[HSE06 with r2SCAN's spin-orbit shift] bilayer with ZrS3 on top of In2Se3-oct: calculated band gap Eg of In2Se3-oct = 1.504 eV, calculated band gap Eg of ZrS3 = 2.013 eV
[r2SCAN with HSE06 band edges] CaAu5/Ge(110) interface (remark: this method failed its lab check): ΦBn = 0.62 eV, ΦBp = 0.03 eV
[r2SCAN+rVV10 with HSE06 band edges] P3121 Te(10-10)/Pbcn Rh2O3(010) stack: valence band discontinuity ΔEv (positive if higher in Te) = 1.05 eV, conduction band discontinuity ΔEc (positive if higher in Te) = -1.10 eV
[r2SCAN with HSE06 band edges] YB2/α-Ga2O3(0001) interface (remark: this method failed its lab check): ΦBn = -0.39 eV, ΦBp = 5.01 eV
[r2SCAN+rVV10 with HSE06 band edges] bilayer with HfS3 on top of BiITe (remark: this method failed a lab check: barrier for holes): valence band discontinuity ΔEv (positive if higher in BiITe) = 0.760 eV
[r2SCAN+rVV10] P-4m2 InGaP2(100) [zincblende (110)] deposited on Fm-3m K2Te(110): work of separation W_sep = 0.63 J m-2, d_min (film–substrate) = 2.93 angstrom, interface dipole = 1.71 eV
[DFT (r2SCAN)] In on 6H-SiC(0001): specific interfacial energy = 1.49 J m-2
[r2SCAN+rVV10 with HSE06 band edges] single-layer ZrS2 in contact with Sb(0001) (remark: this method failed a lab check: a barrier's change between two contacts, against spectra): ΦBn = 0.25 eV, ΦBp = 1.736 eV